DFT results

compound & space group & case & method & non-dissociative H$_2$O adsorption energy with the r2SCAN functional [eV] \\
\hline
TbPt₂In intermetallic & P6₃/mmc, No. 194 & (112̄0) facet & DFT (r2SCAN) & -0.97 \\
(110) FeRhAs$_4$ surface & P2/m & - & DFT (r2SCAN) & -0.45 \\
(11-20) HfTiAl surface & P-3m1 & - & DFT (r2SCAN) & -0.92 \\
Ta2AlC MAX phase & P63/mmc & (0001) surface & DFT (r2SCAN) & -0.86 \\
(130) Ni$_5$Si$_2$ surface & Cccm & - & DFT (r2SCAN) & -0.64 \\
Nb6ReAu & Pm-3 & (100) surface & DFT (r2SCAN) & -0.93 \\
(10-14) BaGaGe surface & P6$_3$/mmc & - & DFT (r2SCAN) & -0.79 \\
(111) double perovskite barium manganese tungstate surface & - & - & DFT (r2SCAN) & -0.84 \\
(10-10) Ti$_2$GaC MAX phase surface & P6$_3$/mmc & - & DFT (r2SCAN) & -0.90 \\
(11-21) HoRhIn surface & P-62m & - & DFT (r2SCAN) & -0.92 \\
(10-1) La$_4$GeAsTe$_2$ surface & P2/m & - & DFT (r2SCAN) & -0.82 \\
(10-1) Sc$_3$AsTe$_2$ surface & C2/m & - & DFT (r2SCAN) & -0.85 \\